| Crystal | System | Theory | Remark | Result |
|---|---|---|---|---|
| O vacancy with 2 added F atoms near the amorphous HfO2/amorphous InGa3Zn2O8 interface | a-HfO2 side of interface 2, d = 0.1 Å | hybrid DFT (HSE06) | one site in one model; includes a wider rearrangement of the stack; this method missed its lab check | transition level above valence band of amorphous InGa3Zn2O8 (+2/0) 1.16 eV |
| H_i point defect near the interface of a-Al2O3 on a-InGa3Zn2O8 | z = 0.6 Å into a-InGa3Zn2O8 (z = 0 at interface 1), nearest bonded atoms 1 O at q = +1, 1 Ga and 1 Zn at q = -1 | HISS | one site in one model; a metastable level in HSE06; the glass itself may hold the carrier; the H stays a proton, with its electrons on the stack's own atoms; not converged with the cell's size; its depth differs with its charge; the same calculation in HSE06 missed its lab check | transition level above valence band of amorphous InGa3Zn2O8 (0/-1) 3.12 eV |